DFT results

Q: What does DFT-r2SCAN give for the (100) facet of Al5 Sc2 Zr1 in I4/mmm (8.2 Å slab)?
A: The surface energy is 1.41 J/m2.

Q: What does TM give for Mg2Zr2Zn in I4/mmm (remark: doubtful: it includes the strain energy of another functional's geometry)?
A: The energy of formation is -0.10 eV/atom.

Q: What does HSE06+D3 give for S3 Se3 Ti1 Zr2 in Cm?
A: The mean spacing of the layers is 6.165 Å.

Task: estimate the DFT-r2SCAN result for Al2 Cu1 Ir1 Ru2 in P4/mmm.
Answer: density of states within about 0.4 eV of the Fermi level 0.874 states/eV per atom